Compound & Symmetry & System & Functional & Result \\
\hline
LaCoGe & P4/nmm & - & r2SCAN & first moment of the normalized lanthanum partial phonon density of states 106 cm⁻¹; first moment of the normalized cobalt partial phonon density of states 165 cm⁻¹; first moment of the normalized germanium partial phonon density of states 161 cm⁻¹ \\
rhombohedral NiMnF6 & R-3, rhombohedral & 300 K & r2SCAN+U & κ_lat (a axis) 8.3 W/(m K); κ_ph ∥ b 8.3 W/(m K); c-axis lattice thermal conductivity 12 W/(m K) \\